HSE06 predicts that SrAg<sub>2</sub>GeS<sub>4</sub> in I222 has a lattice parameter a of 6.802 Å, a cell parameter along the b axis of 6.983 Å and a lattice constant c of 7.704 Å.
r²SCAN predicts that the Hf<sub>La</sub> defect in perovskite LaLuO<sub>3</sub> (1 in 8) has a lattice parameter a of 5.981 Å, a cell parameter along the b axis of 8.315 Å, a lattice constant c of 5.793 Å, a ⟨d<sub>NN</sub>⟩ (dopant site, 8-fold coordination) of 2.437 Å and a relative change in volume per atom of -1.605 %.
PBEsol gives the P<sub>Bi</sub> defect in InBi in P4/nmm (1 in 16) a lattice parameter a of 4.865 Å, a lattice constant c of 4.881 Å, a ⟨d<sub>NN</sub>⟩ (dopant site, 4-fold coordination) of 2.729 Å and a relative change in volume per atom of -1.308 %.
r²SCAN predicts that Ca9Bi3N2 in P-3m1 has a lattice parameter a of 6.994 Å and a lattice constant c of 8.579 Å.